formula	symmetry	method	result
monoclinic C18H28N2O9	No. 5	r²SCAN with spin–orbit coupling	hole-band spin splitting 0.00 meV; spin splitting of the conduction band 0.00 meV
orthorhombic AlAs2NaRb2	No. 72	r²SCAN with spin–orbit coupling	hole-band spin splitting 0.00 meV; VB spin-splitting coefficient α 0.00 eV Å; spin splitting of the conduction band 0.00 meV; spin-splitting coefficient α_CB 0.00 eV Å
monoclinic Hf2K3NaSe6	No. 12	r²SCAN with spin–orbit coupling	hole-band spin splitting 0.00 meV; VB spin-splitting coefficient α 0.00 eV Å; spin splitting of the conduction band 0.00 meV; spin-splitting coefficient α_CB 0.00 eV Å
orthorhombic LiRb2Se4V	No. 70	r²SCAN with spin–orbit coupling	hole-band spin splitting 0.00 meV; VB spin-splitting coefficient α 0.00 eV Å; spin splitting of the conduction band 0.00 meV; spin-splitting coefficient α_CB 0.00 eV Å
rhombohedral CeO6PbRa2	No. 148	r²SCAN with spin–orbit coupling	hole-band spin splitting 0.00 meV; VB spin-splitting coefficient α 0.00 eV Å; spin splitting of the conduction band 0.00 meV; spin-splitting coefficient α_CB 0.00 eV Å
GeSiF6	Fmmm	r²SCAN with spin–orbit coupling	hole-band spin splitting 0.00 meV; VB spin-splitting coefficient α 0.00 eV Å; spin splitting of the conduction band 0.00 meV; spin-splitting coefficient α_CB 0.00 eV Å
triclinic C15H16N2O4	No. 2	r²SCAN with spin–orbit coupling	hole-band spin splitting 0.00 meV; VB spin-splitting coefficient α 0.00 eV Å; spin splitting of the conduction band 0.00 meV; spin-splitting coefficient α_CB 0.00 eV Å
cubic Fr2I6KLu	No. 225	r²SCAN with spin–orbit coupling	hole-band spin splitting 0.00 meV; VB spin-splitting coefficient α 0.00 eV Å; spin splitting of the conduction band 0.00 meV; spin-splitting coefficient α_CB 0.00 eV Å